We ran r2SCAN+rVV10 on Ta2 cluster on Ru(0001) (lowest form found, unreacted with the surface) (remark: this method missed its lab check) and found that its binding energy per atom against isolated adatoms (positive if bound) is -0.10 eV, its energy to detach one atom as an isolated adatom is -0.20 eV, its energy per atom relative to the bulk metal is 0.36 eV and its binding energy per atom against free atoms (positive if bound) is 7.95 eV.
When Rh_2 cluster on clean Si-Co-Si-trilayer-terminated CoSi2(111) (lowest form found, including any reaction with the surface) is calculated with r2SCAN+rVV10 (remark: this method missed its lab check; it reacts with the surface, and a lower structure may well be missing), the binding energy per atom against isolated adatoms (positive if bound) is -0.79 eV, the energy per atom relative to the bulk metal is -0.09 eV and the binding energy per atom against free atoms (positive if bound) is 5.88 eV.